Calculated properties

Q: What does rev-vdW-DF2 give for the band of the bend of OH bonded to Si (mixed with the motion of the slab's own bonds; the higher in wavenumber of 2 such; one mode per cell) at the reacting site before the step O-H* + SiMe3Cl → O-SiMe2Cl* + CH4 on amorphous SiO2 surface carrying 4.1 × 10¹⁴ OH/cm² (1.5 nm² cell) (remark: not checked against measurements; one small patch, and a learned potential made the glass; less sure, as it couples to atoms that were held)?
A: The infrared intensity per cell for polarization perpendicular to the surface is 87 km/mol.

Q: What does r2SCAN+rVV10 give for the reaction Si-N-H* + BCl3 → Si-N-BCl2* + HCl (next cycle's ligand exchange; following N-H* + SiCl4 → N-SiCl3* + HCl and then N-SiCl3* + NH3 → N-SiCl2(NH2)* + HCl and then N-SiCl2(NH2)* + NH3 → N-SiCl(NH2)2* + HCl and then N-SiCl(NH2)2* + NH3 → N-Si(NH2)3* + HCl; the grafted Si is bonded to one NH of the surface) on β-Si3N4(0001) terminated with 6.0 NH2 and 6.0 NH groups per nm² (1.50 nm² cell)?
A: The Δμ_⊥ per cell after the step vs. the surface before it (positive outward, any gas product removed) is -0.56 e Å.

Task: estimate the LAK on r2SCAN geometries result for an In atom (bonded to 5 O; 2.43 Å from the defect) at interstitial H (charge -1; as a hydroxyl; nearest metals In at 2.4 Å, In at 2.7 Å, In at 2.7 Å, In at 3.0 Å and Ga at 3.2 Å) in amorphous In-Ga-Zn oxide (In:Ga:Zn = 3:1:1) (remark: such values missed their lab check, which had only other elements; a learned potential made the glass; the structure isn't a minimum in HSE06; it may ionize in a larger cell; metals trap two of the electrons, and in HSE06 such forms are almost never as stable as charge +1).
Answer: ¹¹⁵In quadrupole coupling C_Q (eQV_zz/h) -251 MHz

Q: What does DFT (r2SCAN) give for interstitial In diffusion in tetragonal dititanium nitride (Ti2N) (P42/mnm)?
A: The local magnetic moment on In in the transition state is 0 Bohr magnetons, the V_rel (saddle point) is 19.1 Å^3, the nearest indium-titanium distance at the transition state is 2.36 Å and the nearest indium-nitrogen distance at the transition state is 2.55 Å.

Task: estimate the DD-PBE0 on HSE06 geometries result for the Sc-vacancy pair (Sc_{Al}–V_{N}) in wurtzite aluminium nitride (charge -1, spin 1, about Cs symmetry, nucleus: Al with 3 N at 1.91 to 1.93 Å, 2.82 Å from the atom with the most spin) (remark: the isotropic part lacks core polarization).
Answer: isotropic component of the aluminum-27 hyperfine interaction 124 MHz and b(²⁷Al) = (A_∥ − A_iso)/2 9.17 MHz

Q: What does r2SCAN molecular dynamics give for one impact of a neutral 5 eV F atom on surface-fluorinated monoclinic HfO2(-111) (F areal density 18.3 nm⁻²) (incident along the normal, aimed at a point 0.1 Å from the highest Hf atom, on a line that passes 0.54 Å from F 1.8 Å above the top and 0.10 Å from Hf at the top, slab at 0 K) (remark: the total energy wasn't well conserved; one trajectory, not a mean)?
A: The final kinetic energy of the remaining atoms after 235 fs is 2.98 eV, the potential energy change at the end of the simulation (235 fs) is 1.50 eV and the total energy absorbed by the damping that represents the bulk at the final time of 235 fs is 0.63 eV.

Q: What does RPBE on r2SCAN geometries give for the recoil ejection of In from the surface of bare (110)-oriented InP surface (kick along the outward normal to the In atom, which has 3 In-P bonds to the surface and lies 0.64 Å below the highest atom, 1.47 nm² cell at 0 K) (remark: not checked against measurements)?
A: The vertical dissociation energy for removing a neutral indium atom at fixed geometry is 5.15 eV.

Q: What does hybrid DFT (HSE06) give for HfO2 (polar orthorhombic, No. 29) doped with Gd on 12.5% of cation sites and F on 6.25% of anion sites (stress-free, one quasi-random Hf28Gd4O60F4 cell) (remark: not checked against measurements)?
A: The average ion-clamped dielectric constant ε_∞ is 4.25.

Task: estimate the ωB97X-D3(BJ) result for the transition state of the gas-phase reaction MoCp2 + Si(NH2)(OSiH3)3 → MoH(NHSi(OSiH3)3)Cp2 (singlet path; second reactant: a molecular model of an amino group on oxide; surface modeled: silicon oxynitride).
Answer: abs(ν_imag) 1322 cm⁻¹ and Σq_Hirshfeld (atoms of reactant 1) 0.22 e

Q: What does r2SCAN+rVV10 give for a CuInP2S6-type monolayer of CuSbP2Se6 (lowest form kept from a search in a 1×2 cell, on the polar form's lattice, space group P21) (remark: not checked against measurements; only roughly relaxed, and may have returned to the polar or another known form)?
A: The relative energy with respect to the polar structure is -73 meV per 10-atom cell, the absolute potential difference between the vacua on its two sides is 0.00 V and the out-of-plane distance Δz between the two surface atomic planes is 3.96 Å.

Task: estimate the harmonic transition-state theory on r2SCAN+rVV10//rev-vdW-DF2 result for the reaction cyclo[CCHCHCHCH]* → CHCHCHCHC* on Si-terminated hexagonal MoSi2(10-11) (remark: the same calculation in rev-vdW-DF2 missed its lab check on barriers).
Answer: log10(k_f/s⁻¹) at 200 °C -0.4, log10(k_f/s⁻¹) at 300 °C 1.9, log10(k_f/s⁻¹) at 400 °C 3.5 and log10 k_b(300 °C) in s⁻¹, backward reaction -0.4

Q: What does HSE06 on r2SCAN+rVV10 geometries give for layered hexagonal phase of AlN containing zinc at 16.7% and silicon at 16.7% of the cation sites, constrained to stay flat (clamped to the wurtzite phase's (0001) plane at +3% biaxial strain, one quasi-random Al32Zn8Si8N48 cell) (remark: not checked against measurements)?
A: The energy referenced to the wurtzite film is 323.2 meV per formula unit.

Q: What does transition-state theory with Eckart tunneling on r2SCAN-D4//ωB97X-D3(BJ) give for the gas-phase proton-transfer reaction BBr2OH + H2O → BBr(OH)2 + HBr (remark: the same calculation in ωB97M-V missed its lab check on rates)?
A: The log10 of the high-pressure-limit rate constant (cm³ molecule⁻¹ s⁻¹) at 100 °C is -16.2, the log10 of the high-pressure-limit rate constant (cm³ molecule⁻¹ s⁻¹) at 200 °C is -15.7, the log10 of the high-pressure-limit rate constant (cm³ molecule⁻¹ s⁻¹) at 300 °C is -15.3 and the log10 of the high-pressure-limit rate constant (cm³ molecule⁻¹ s⁻¹) at 400 °C is -15.0.

Task: estimate the binary-encounter-Bethe (BEB) theory on G0W0 levels//ωB97X-D3(BJ) result for gaseous Se(OEt)2 (name: diethoxoselenium) (remark: not checked against measurements).
Answer: electron-impact total ionization cross section (TICS) at 70 eV 19.3 Å², electron-impact total ionization cross section (TICS) at 100 eV 18.9 Å², electron-impact total ionization cross section (TICS) at 200 eV 15.1 Å², electron-impact total ionization cross section (TICS) at 500 eV 8.91 Å² and electron-impact total ionization cross section (TICS) at 1000 eV 5.41 Å²

Q: What does harmonic transition-state theory on rev-vdW-DF2 give for the reaction AlH(CH3)2* → Al(CH3)2* + H* on Al-terminated θ-CuAl2(001) precovered with 6.8 I per nm² (1.46 nm² cell) (remark: this method missed its lab check on clean surfaces' barriers; the surface itself rearranges; the layer rearranges into a higher form than its reference, and a lower one may exist)?
A: The common logarithm of the rate constant of the back reaction in s⁻¹ per site, at 300 °C and unit coverages is 3.5.

Task: estimate the RPBE on r2SCAN geometries result for Fe on Al's site in Ru2Al3 (I4/mmm) (the lowest of the inequivalent sites, rich limits set by the pure elements or spontaneous vacancies, ignoring other compounds) (remark: not checked against measurements).
Answer: heat of solution of bulk iron at the Ru-rich limit 0.30 eV and heat of solution of bulk iron at the Al-rich limit 1.43 eV

Task: estimate the r2SCAN on r2SCAN+rVV10 geometries result for the adsorbed product of the step Ti(NMe2)3* → Ti(NMe2)2* + NMe2* (earlier: Ti(NMe2)4 dissociates at its bond to NMe2) on bare Ir(111) (coverage 0.98 per nm²) (remark: the product may have lower forms).
Answer: adsorbate-modified work function 3.40 eV

Q: What does ωB97M-V/SMD//B3LYP-D4 give for the aqueous cleavage of the Ge-Ge bond of GeH3-GeH3 (a cluster model of germanium) by water (helped by NH3) (3 further explicit waters, etchant at 1 mol/L, direct path with no adduct) (remark: this method missed its lab check)?
A: The G(reactant complex) − G(separated reactants) at 25 °C is 25.7 kJ mol⁻¹, the G(TS1) − G(separated reactants) for Ge–O formation, Ge–Ge cleavage and H transfer at 25 °C is 122.3 kJ mol⁻¹, the Gibbs free energy change from the separated reactants to the bond-cleaved intermediate bearing a new group on the central atom at 25 °C is 111.4 kJ mol⁻¹, the G(TS2) − G(separated reactants) for H transfer at 25 °C is 139.0 kJ mol⁻¹ and the G_rel of the product complex (25 °C, reference: infinitely separated reactants) is 40.5 kJ mol⁻¹.

Task: estimate the r2SCAN with HSE06 band edges result for Pb on Ti's site in tetragonal BaTiO3 (P4mm) (remark: the perfect host is probably unstable at 0 K; spin-orbit coupling matters here, and is left out; the host's gap is unsure).
Answer: (0/-2) transition level above the valence band 2.65 eV and (0/-2) transition level below the conduction band 0.66 eV

Task: estimate the r2SCAN+rVV10 result for polar orthorhombic (Pca21) Hf0.5Zr0.5O2 with Sc on 12.5% of the cation sites and compensating vacancies on 3.12% of the O sites ((111) film at -2% biaxial strain, one quasi-random Hf14Zr14Sc4O62 cell, uniform polarization reversal through the tetragonal structure) (remark: the polar phase is strongly distorted).
Answer: saddle-point volume per cation site 33.01 Å^3 and theoretical band gap E_g (at the transition state) 4.20 eV

Task: estimate the HSE06 (partly with r2SCAN force constants) + T-matrix result for interstitial As in monoclinic gallia (charge +5) (remark: not checked against measurements; the defect's scattering is probably a little low; a charged defect's resonance can depend on the cell's size).
Answer: lowest phonon resonance frequency (sharp or broad resonance) in the scattering phase shifts 2.2 THz

Q: What does hybrid DFT (HSE06) give for an added N atom (bonded to 2 O at 1.21 to 1.28 Å with an angle of 113°; 1.9 Å into the amorphous InGaZnO4 from the interface) at an O vacancy with added N (charge +5; 1.9 Å into the amorphous InGaZnO4 from the interface) in a stack of amorphous Al2O3 film on amorphous InGaZnO4 (remark: one small model of the interface; includes a wider rearrangement of the stack; an unsure alignment; atoms move off their sites; the passivant doesn't stay bonded at the defect)?
A: The ground-state N partial charge from intrinsic atomic orbitals is 0.33 e.

Task: estimate the DD-PBE0 on HSE06 geometries result for Y-site Sn in cubic yttrium(III) oxide (Ia-3) (charge -2, spin 1/2, on the Y site with 6 O at a mean 2.28 Å, about C3 symmetry, nucleus: Sn with 3 O at 2.39 to 2.40 Å, part of the defect and with the most spin) (remark: this charge is never the stable one).
Answer: Voronoi spin population of the atom 0.428 electrons

Task: estimate the rev-vdW-DF2 result for a single Os adatom on TiN(111), with a full layer of O in the places of the next N (remark: the same calculation in r2SCAN+rVV10 missed its lab check on metal adatoms; the adatom is metastable, as it's lower once it enters or rearranges the surface; an idealized termination).
Answer: ΔE_ads from the free atom (negative = exothermic) -3.236 eV